First-principles data

Q: What does r2SCAN give for AgSnO(AsO4) (C2/c)?
A: The As 4s orbital occupancy per atom is 0.5, the band center ε_4s − E$_{VBM}$ of occupied As states is -10.18 eV, the As 4p orbital occupancy per atom is 1.2, the band center ε_4p − E$_{VBM}$ of occupied As states is -6.25 eV, the O 2p orbital occupancy per atom is 5.0 and the band center ε_2p − E$_{VBM}$ of occupied O states is -3.85 eV.

Q: What does r2SCAN give for BaCoIn4 (Pmma)?
A: The Ba 5p orbital occupancy per atom is 5.9, the mean energy of the filled barium 5p states measured from the Fermi level is -13.82 eV, the Co 3d orbital occupancy per atom is 8.0, the mean energy of the filled cobalt 3d states measured from the Fermi level is -1.43 eV, the In 5s orbital occupancy per atom is 1.2 and the mean energy of the filled indium 5s states measured from the Fermi level is -5.21 eV.

Task: estimate the r2SCAN result for Bi1 K1 O3 (#201).
Answer: K 3p orbital occupancy per atom 6.0, band center ε_3p − E$_{VBM}$ of occupied K states -11.45 eV, Bi 6s orbital occupancy per atom 1.0, band center ε_6s − E$_{VBM}$ of occupied Bi states -8.37 eV, Bi 6p orbital occupancy per atom 1.1 and band center ε_6p − E$_{VBM}$ of occupied Bi states -3.44 eV

Q: What does r2SCAN give for tetragonal MoB?
A: The Mo 4d orbital occupancy per atom is 5.1, the mean energy of the filled molybdenum 4d states measured from the Fermi level is -3.86 eV, the B 2p orbital occupancy per atom is 2.4 and the mean energy of the filled boron 2p states measured from the Fermi level is -5.49 eV.

Q: What does r²SCAN+rVV10 give for Br4 F2 Rb2 Ta1 (#12)?
A: The Rb 4p orbital occupancy per atom is 6.0, the band center ε_4p − E$_{VBM}$ of occupied Rb states is -11.26 eV, the Ta 5d orbital occupancy per atom is 2.9, the band center ε_5d − E$_{VBM}$ of occupied Ta states is -4.25 eV, the Br 4p orbital occupancy per atom is 5.5 and the band center ε_4p − E$_{VBM}$ of occupied Br states is -3.49 eV.

Q: What does r2SCAN give for In3 La3 Ru2 (#12)?
A: The In 5s orbital occupancy per atom is 1.2, the mean energy of the filled indium 5s states measured from the Fermi level is -5.53 eV, the In 5p orbital occupancy per atom is 2.0 and the mean energy of the filled indium 5p states measured from the Fermi level is -1.91 eV.

Q: What does r2SCAN give for Bi1 K3 O9 Ta2 (#164)?
A: The K 3p orbital occupancy per atom is 6.0, the band center ε_3p − E$_{VBM}$ of occupied K states is -11.15 eV, the Bi 6s orbital occupancy per atom is 0.9, the band center ε_6s − E$_{VBM}$ of occupied Bi states is -9.26 eV, the Bi 6p orbital occupancy per atom is 1.1 and the band center ε_6p − E$_{VBM}$ of occupied Bi states is -4.69 eV.

Q: What does r2SCAN give for Ga1 Hf1 Sn1 (#63)?
A: The Sn 5s orbital occupancy per atom is 1.3, the mean energy of the filled tin 5s states measured from the Fermi level is -7.76 eV, the Sn 5p orbital occupancy per atom is 2.6 and the mean energy of the filled tin 5p states measured from the Fermi level is -3.71 eV.